DFT results

the gas-phase reaction InH2(NEtMe) → InH(NEtMe) + H by a collision-limit estimate on r2SCAN-D4//PBE0-D3(BJ) (remark: not checked against measurements) → log10 of the upper limit to the high-pressure-limit rate constant (s⁻¹) at 200 °C -14.9, log10 of the upper limit to the high-pressure-limit rate constant (s⁻¹) at 300 °C -9.4, log10 of the upper limit to the high-pressure-limit rate constant (s⁻¹) at 400 °C -5.5
a-Al2O3 on a-In3GaZn2O8, O atom (bonded to 1 H at 1.00 Å, 1 Al at 2.04 Å and 2 In at 2.16 to 2.48 Å; bonded to the added H; 0.7 Å into the amorphous In3GaZn2O8 from the interface) at an O vacancy with added 2 H (charge +3; spin moment 1 μB; 1.9 Å into the amorphous In3GaZn2O8 from the interface) in a stack by r2SCAN ΔSCF on HSE06 geometries (remark: atoms' shifts narrowly missed their lab check; one small model of the interface; the mean of any spin-split line; includes a wider rearrangement of the stack; the passivant doesn't stay bonded at the defect) → O 1s CLS vs. the same atom with the defect absent 2.03 eV
reaction 7/3 AlH3(N(CH3)3)(g) + 1/4 [CuCl]4(g) → CuAl2(s) + 1/3 AlCl3(g) + 7/3 N(CH3)3(g) + 7/2 H2(g) by rev-vdW-DF2 (remark: this method missed its lab check, putting depositions too far uphill) → E_elec(products) − E_elec(reactants) -1.59 eV, Gibbs free energy change at 200 °C for gaseous reactants and products each at 1 bar -3.70 eV, Gibbs free energy change at 300 °C for gaseous reactants and products each at 1 bar -4.11 eV, Gibbs free energy change at 400 °C for gaseous reactants and products each at 1 bar -4.52 eV
Si0.5Ge0.5(100)-(2×1):H surface (one H on each dimer atom) with 3.3 O per nm² then adsorbed, 1.23 nm² supercell by HSE06//r2SCAN+rVV10 (remark: a rebuilt layer, which a real surface needn't reach; one random arrangement of the alloy; r2SCAN+rVV10 missed its lab check on level shifts) → valence band maximum of the slab relative to vacuum -5.32 eV, conduction band minimum of the slab relative to vacuum -3.33 eV
pristine (100) surface of TiN, inhibitor layer of methoxytrimethylsilane (bound by SiMe3(OMe) → SiC4H11O* + ½ H2), surface cell area 1.78 nm² by rev-vdW-DF2//r2SCAN+rVV10 (remark: r2SCAN+rVV10 missed its lab check on layers' densities and losses; its electronic state is in doubt; this layer may not form) → reaction energy per molecule for raising the grafting density from 0 to 0.6 nm⁻² -0.57 eV, reaction energy per molecule for raising the grafting density from 0.6 to 1.1 nm⁻² -0.67 eV, reaction energy per molecule for raising the grafting density from 1.1 to 1.7 nm⁻² -0.73 eV, reaction energy per molecule for raising the grafting density from 1.7 to 2.2 nm⁻² -0.78 eV, reaction energy per molecule for raising the grafting density from 2.2 to 2.8 nm⁻² 0.23 eV
pristine Mo(110), one impact of a neutral 25 eV Ar atom, incident along the normal, on a line that passes 0.87 Å from Mo at the top and 0.84 Å from Mo 2.1 Å below the top, slab at 0 K by r2SCAN molecular dynamics (remark: one trajectory, not a mean) → peak depth of the impinging Ar relative to the slab's highest atom (negative on the vacuum side) -1.00 Å, projectile–Mo distance of closest approach 1.60 Å, maximum Mo recoil energy in the slab 9.57 eV
NiCl2(10-14) with one added NiCl2 unit, reaction Ni* + NH3(g) → Ni(NH3)* at the added Ni atom (originally bonded to 4 Cl), 1.44 nm² cell by r2SCAN+rVV10 (remark: not checked against measurements) → ΔE_uptake of the ligand -1.79 eV
reaction CH3C(CH2)CHC(CH2)(CH3)O* → dmpd* + O* on Ru(10-15), dmpd: 2,4-dimethylpentadienyl by harmonic transition-state theory on r2SCAN+rVV10//rev-vdW-DF2 (remark: the same calculation in rev-vdW-DF2 missed its lab check on barriers) → lg(k_fwd/s⁻¹) at 200 °C 6.1, lg(k_fwd/s⁻¹) at 300 °C 7.4, lg(k_fwd/s⁻¹) at 400 °C 8.3, log10 of the reverse rate constant in s⁻¹ at 300 °C, per site at unit coverages -10.4
cubic CoAl (cobalt aluminide) [Pm-3m, #221], random distribution of cobalt vacancies, 6% of Co sites, equivalent to 2.8 per 100 total lattice sites by DFT (PBEsol) → typical nearest-neighbor distance d(Co–Co) 2.79 Å, typical distance d(Co–Al) to the closest Al atom 2.43 Å, typical nearest-neighbor distance d(Al–Al) 2.80 Å
CO adsorbed on Al/Ni-terminated NiAl(110) by rev-vdW-DF2 → minimum adsorbate–surface C–Ni distance 1.77 Å, d_C–O of the adsorbed species 1.16 Å
decomposition of surface-bound CH3F to surface-bound CH3 and fluorine adatom on Rh(211) by rev-vdW-DF2 → d(C–F) at the transition state for the bond being cleaved 1.91 Å, modulus of the imaginary harmonic frequency of the transition structure on a rigid slab 507 cm⁻¹, net atomic Bader charges summed over the adsorbate in the transition state -0.27 e, zero-point vibrational energy correction to the forward reaction barrier -0.14 eV
substitutional tungsten at the Hf site in the 180° polarization domain wall lying on (010) in Pca2_1 Hf0.5Zr0.5O2, same tetragonal pattern in both domains, no polar-layer offset, cation species alternating by plane along [001], defect charge +2, site (0, 0, 0) of the nonpolar parent cell, wall area per defect 53 Å², wall moving by the shift-inside path (O stays within its cation tetrahedron) by r2SCAN+rVV10 (remark: not checked against measurements) → energy barrier for moving the defect-free domain wall over the same wall area 0.141 eV
[Cu(C4H5NO4)(H2O)3] dissolved in water, octahedral, doublet, ligand bound by 1 amine N and 2 carboxyl O; ligand, in any protonation state: iminodiacetate by B3LYP-D4/C-PCM with 12 explicit outer waters → average bond distance between Cu and the carboxyl O of the ligand 2.008 Å, mean length of the Cu–N bonds to the ligand's amine donors 2.004 Å, average copper–water bond length 2.311 Å, number of H-bonds donated to outer-shell waters 7, no. of H-bonds accepted from outer H₂O 8
CoCp(CO)2 adsorbed on bare bixbyite Y2O3(111), molecularly adsorbed at 0.52 per nm² by rev-vdW-DF2//r2SCAN+rVV10 (remark: not checked against measurements) → adsorption energy E_ads (negative = exothermic) -1.66 eV
cubic Ta (tantalum) [Im-3m, #229], unsupported 2.34-nm-thick nanosheet with (110) faces, made, 10-atomic-layer-thick film by RPBE on rescaled r2SCAN geometries (remark: this method missed its lab check on elements' work functions) → electron work function 4.61 eV
[WO2F2(OH)2]²⁻(aq) + HF(aq) ⇌ [WO2F3(OH)]²⁻(aq) + H2O by PBE0-D3(BJ)/SMD//B3LYP-D4 with no outer waters (remark: not checked against measurements, and ωB97M-V/SMD's mean absolute error on binding constants is 8.1 log units) → log K at 25 °C 8.8